Computed values

Compound & Case & Theory & Remark & Arrhenius activation energy of the reaction from the adsorbed state (250 °C) [eV] & Log10 of the rate constant of the reaction from the adsorbed state in s⁻¹ (250 °C) & Log10 of the reverse rate constant in s⁻¹ (250 °C) & Log10 of the reaction probability per collision (250 °C) \\
\hline
methyl-functionalized amorphous SiO2 (model of SiOCH) with 2.8 Si-CH3/nm² and 1.4 OH/nm² & reaction O-H* + Si2H6 → O-SiH2(SiH3)* + H2, surface cell area 1.45 nm², p = 10 Pa & transition-state theory on rev-vdW-DF2//r2SCAN+rVV10 & this method missed its lab check on sticking probabilities; one patch of a glass that a learned potential made; the slab may have a lower form & 1.49 & -2.9 & -11.1 & -15.2 \\